Calculated properties

formula; space group; case; method; remark; result
MnMgTe2; No. 164; -; PET-OMat-S (machine-learned potential); "not the ground state; without LO-TO splitting"; highest zone-center phonon 236 cm⁻¹
Mn4MgS6; No. 148; -2.4% biaxial strain parallel to (0001); PET-OMat-S (machine-learned potential); -; "energy relative to the unstrained cell 4.622 meV/atom; mean in-plane stress, positive in tension -1.295 GPa"
PtCo3Fe4; No. 123; -; EAM (force field); -; volume 11.4 Å³ per atom
Mg2CaSb2; No. 164; -; HSE06@PBE; -; theoretical smallest direct gap 1.988 eV
L12 Zn3Nb; -; -; MACE-MPA-0 (machine-learned potential); -; "shear modulus (Hill average) 88.23 GPa; Young's modulus (Hill average) 225.3 GPa; elastic constant C11 245.9 GPa; elastic constant C12 129.6 GPa; elastic constant C44 116.7 GPa; Poisson's ratio (Hill average) 0.277"
ScYBN3; No. 156; -; DFT-PBE; -; lowest optical phonon at the zone centre (negative if imaginary) -516.6 cm⁻¹
Na4SbCoO5; No. 63; -; DFT-r2SCAN; -; largest spin moment on one atom 2.700 μB
corundum-type Rh2O3; -; -; MACE-MPA-0+D3(BJ) (machine-learned potential); -; volume 10.7 Å³ per atom